At the r2SCAN+rVV10 level, the clean Rh(100) surface after uptake of 0.9 S atoms/nm² (surface area of 1.15 nm² per cell) (remark: its electronic state is in doubt; this method missed its lab check on level shifts) shows a surface work function of 5.24 eV and a ΔΦ relative to the unmodified surface of 0.04 eV. According to RPBE on rescaled r2SCAN geometries, a freestanding 1.13 nm thick membrane with (112) surface orientation, made of AsNb (#109) (10 atomic planes, different top and bottom terminations (top: Nb), ordered array of 3.2 N adatoms per nm² on the upper surface) (remark: this method missed its lab check on elements' work functions) has a WF (avg. of top and bottom faces) of 4.54 eV. According to rev-vdW-DF2//r2SCAN+rVV10, initially clean ZrN(100) with 1.2 nm⁻² of N replaced, each by 3 F (surface area of 0.84 nm² per cell) has a surface work function of 3.88 eV and a ΔΦ relative to the unmodified surface of 1.16 eV. According to RPBE on rescaled r2SCAN geometries, a free-standing 3.11 nm thick (10-10) film of Re (P63/mmc) (26 atomic layers, both faces Re-terminated and cut 0.80 Å above the next layer) (remark: this method missed its lab check on elements' work functions) has a WF of 4.55 eV. According to PBEsol on rescaled r2SCAN geometries, a free-standing [10-10] nanowire (d = 0.61 nm) of Al3Ni2 (#164) (Al9Ni6 per period, 15 atoms in total) (remark: this method missed its lab check on elements' work functions) has a WF of 4.26 eV. According to r2SCAN+rVV10, initially bare Mo(211), after adsorbing 8.3 Br per nm² (0.97 nm² cell) (remark: r2SCAN+rVV10's magnetism here may be an artefact; this method missed its lab check on level shifts) has a surface work function of 4.75 eV and a ΔΦ relative to the unmodified surface of 0.55 eV. According to r2SCAN meta-GGA, a freestanding 0.52 nm thick membrane with (010) surface orientation, made of PdSi (#62) (3-layer slab) (remark: this method missed its lab check on elements' work functions) has a WF of 4.61 eV. At the PBEsol on rescaled r2SCAN geometries level, a freestanding 1.3 nm thick membrane with (0001) surface orientation, made of NTa (#187) (9-atomic-layer slab, Ta termination on both surfaces, ordered Cl overlayer adsorbed on the upper one at a coverage of 6.7 atoms/nm²) (remark: this method missed its lab check on elements' work functions) shows a WF (avg. of top and bottom faces) of 4.62 eV. According to r2SCAN+rVV10, initially bare TiN(100), after adsorbing 2.8 I per nm² (0.71 nm² cell) has a surface work function of 5.41 eV and a ΔΦ relative to the unmodified surface of 2.61 eV. At the rev-vdW-DF2 level, an adlayer of dmap on Ni/Si-terminated NiSi(010) (axes b < a < c) (1.73 nm² cell, dmap: 1-dimethylamino-2-propoxide) shows a work function Φ at 2.3 nm⁻² of 2.88 eV, an average QTAIM (Bader) charge per adsorbate at 2.3 nm⁻² of -0.88 e, a work function Φ at 2.9 nm⁻² of 2.84 eV, an average QTAIM (Bader) charge per adsorbate at 2.9 nm⁻² of -0.86 e, a work function Φ at 3.5 nm⁻² of 3.22 eV and an average QTAIM (Bader) charge per adsorbate at 3.5 nm⁻² of -0.84 e. At the RPBE on rescaled r2SCAN geometries level, a free-standing 0.48 nm diameter [0001] nanowire of NbSi2 (P6222) (8 atoms per repeat, as Nb3Si5) (remark: this method missed its lab check on elements' work functions; partly reconstructed from the ideal cut) shows a WF of 4.17 eV. According to RPBE//r2SCAN+rVV10, bare RuAl(110) following chlorine adsorption, 16.0 × 10¹⁴ cm⁻² Cl added (surface area of 1.00 nm² per cell) (remark: a rebuilt layer, which a real surface needn't reach; r2SCAN+rVV10 missed its lab check on level shifts; r2SCAN+rVV10's magnetism here may be an artefact) has a surface work function of 5.82 eV and a ΔΦ relative to the unmodified surface of 1.24 eV.